{"compound": "MgNiZn", "space_group": "Imma", "method": "r2SCAN meta-GGA", "formation energy per atom [eV/atom]": -0.25}
{"compound": "BiOF", "space_group": "P63mc", "method": "r2SCAN meta-GGA", "formation energy per atom [eV/atom]": -1.82}
{"compound": "ZrAlC2", "space_group": "P4/mmm", "method": "PET-OMat-S (machine-learned potential)", "formation energy per atom [eV/atom]": -0.04}
{"compound": "CaZnSi", "space_group": "Imma", "method": "DFT (PBEsol)", "formation energy per atom [eV/atom]": -0.36}
{"compound": "Hf3TaS6Te2", "space_group": "C2/m", "method": "HSE06+D3(BJ)", "formation energy per atom [eV/atom]": -1.44}
{"compound": "GdTeSe2O", "space_group": "P4/nmm", "method": "r2SCAN meta-GGA", "formation energy per atom [eV/atom]": -1.65}
{"compound": "NdHI2", "space_group": "P63/mmc", "method": "r²SCAN+D3(BJ)", "formation energy per atom [eV/atom]": -1.61}
{"compound": "Cu2BeSiS3Se", "space_group": "Cm", "method": "DFT (PBEsol)", "formation energy per atom [eV/atom]": -0.57}
{"compound": "BaZnSnSi2", "space_group": "I-4m2", "method": "rev-vdW-DF2", "formation energy per atom [eV/atom]": -0.13}
{"compound": "GdAuF6", "space_group": "R-3", "method": "r2SCAN meta-GGA", "remark": "doubtful: it relaxed to a cell whose proportions differ from the given one's by over 8%", "formation energy per atom [eV/atom]": -2.60}
{"compound": "WB2", "space_group": "R-3m", "method": "r2SCAN meta-GGA", "formation energy per atom [eV/atom]": -0.34}
{"compound": "AgCu2Sn4", "space_group": "R-3m", "method": "r2SCAN meta-GGA", "formation energy per atom [eV/atom]": 0.07}
{"compound": "LuGa4AlP6", "space_group": "P3m1", "method": "PET-OMat-S (machine-learned potential)", "formation energy per atom [eV/atom]": -0.52}
{"compound": "PbZn3TeS3", "space_group": "Pm", "method": "r2SCAN meta-GGA", "formation energy per atom [eV/atom]": -0.68}
{"compound": "ScTaAg", "space_group": "P4/nmm", "method": "TM", "formation energy per atom [eV/atom]": -0.06}
{"compound": "CaInLiS3", "space_group": "C2/m", "method": "GAM", "remark": "doubtful: it includes the strain energy of another functional's geometry", "formation energy per atom [eV/atom]": -0.98}
{"compound": "YNbO4", "space_group": "I41/amd", "method": "WC", "remark": "doubtful: it includes the strain energy of another functional's geometry", "formation energy per atom [eV/atom]": -3.28}
{"compound": "NbWIrO9", "space_group": "P3m1", "method": "DFT (PBEsol)", "formation energy per atom [eV/atom]": -1.68}
{"compound": "MgBiS2I", "space_group": "C2/m", "method": "DFT-LDA", "formation energy per atom [eV/atom]": -0.95}
{"compound": "SrCaCuGa", "space_group": "Amm2", "method": "r2SCAN meta-GGA", "formation energy per atom [eV/atom]": -0.26}
{"compound": "Ti4GeC2S", "space_group": "P-6m2", "method": "rMS-RPBEl", "formation energy per atom [eV/atom]": -1.06}
{"compound": "In4AlN3Sb2", "space_group": "Imm2", "method": "r2SCAN meta-GGA", "formation energy per atom [eV/atom]": -0.09}
{"compound": "TaNbRuCu", "space_group": "P2/m", "method": "optB88-vdW", "remark": "doubtful: it includes the strain energy of another functional's geometry", "formation energy per atom [eV/atom]": -0.06}
{"compound": "YScZn2", "space_group": "Fm-3m", "method": "r2SCAN meta-GGA", "formation energy per atom [eV/atom]": -0.40}
{"compound": "Sc3GaN", "space_group": "Pm-3m", "method": "DFT-LDA", "formation energy per atom [eV/atom]": -1.37}
{"compound": "InGaAl2Sb4", "space_group": "P-4m2", "method": "PET-OMAD-S+D3(BJ) (machine-learned potential)", "formation energy per atom [eV/atom]": -0.02}
{"compound": "Cd2Sn2NAs3", "space_group": "C2", "method": "SOGGA", "formation energy per atom [eV/atom]": 0.05}
{"compound": "Li2MgCl2Br2", "space_group": "Cmmm", "method": "PBEsol+D3(BJ)", "formation energy per atom [eV/atom]": -2.01}
{"compound": "LaIrP", "space_group": "I41md", "method": "HSE06 hybrid DFT", "formation energy per atom [eV/atom]": -1.33}
{"compound": "LuTa2Ru3", "space_group": "P4/mmm", "method": "r2SCAN meta-GGA", "formation energy per atom [eV/atom]": -0.51}
{"compound": "SnSi5", "space_group": "Imm2", "method": "SCAN+rVV10", "formation energy per atom [eV/atom]": 0.08}
{"compound": "SrAl2Te2Se2", "space_group": "Pnc2", "method": "AM05", "formation energy per atom [eV/atom]": -1.00}